Crystal & Symmetry & Functional & Average distance between Ag and its 12 nearest neighbours [Å] \\
\hline
Ag2V & #12 & DFT (r2SCAN) & 2.874 \\